First-principles data

- α-cristobalite SiO2(101) slab with single (Q3) silanols at a coverage of 4.9 nm⁻², C atom (in C2H5Cl3W; bonded to 3 H and C) of the adsorbed product of the step O-WCl4* + BEt3 → O-WEtCl3* + BEt2Cl (earlier: WCl5 binds at O-H and loses Cl as HCl), 0.61 nm⁻² coverage: r²SCAN ΔSCF on r²SCAN+rVV10 geometries (remark: not checked against measurements; the product may have lower forms) core-level C 1s binding-energy shift (relative to C bonded to 3 H and C in gaseous BEt3) -0.06 eV, initial-state part of the C 1s shift (relative to C bonded to 3 H and C in gaseous BEt3) 0.84 eV, final-state (screening) part of the C 1s shift (relative to C bonded to 3 H and C in gaseous BEt3) -0.90 eV